Simulation summary

DD-PBE0 on HSE06 geometries predicts that F on O's site next to Ge on Zr's site in monoclinic ZrO2 [P21/c] (charge 0, spin 1/2, on the O site with 3 Zr at a mean 2.09 Å, about C1 symmetry) (remark: this charge is never the stable one) has a net spin on all the F atoms of 0.04 electrons, a net spin on all the Ge atoms of 0.47 electrons, a net spin on all the O atoms of 0.44 electrons and a net spin on all the Zr atoms of 0.05 electrons.